Computed values

Formula & Space group & Theory & Result \\
\hline
Ta7Fe6 & R-3m & r2SCAN+rVV10 & enthalpy of formation -0.1 eV atom⁻¹ \\
lanthanum rhenium oxide La$_2$ReO$_5$ & I4/m & DD-r2SCANH with spin-orbit coupling & theoretical band gap E$_g$ 2.6 eV \\